Simulation summary

| Compound | Space group | Method | Average DOS within approximately ±0.4 eV of the Fermi level [states/eV per atom] |
|---|---|---|---|
| Hf<sub>4</sub>GaO<sub>8</sub> (hafnium gallium oxide) | F-43m | PBEsol | 0.227 |